DFT results

- GaIn₁₁Ba [C2/m]: r2SCAN bandwidth of hyperbolic dispersion 0.00 eV, mean ε2 over 800–2500 nm (interband only, no Drude term) 87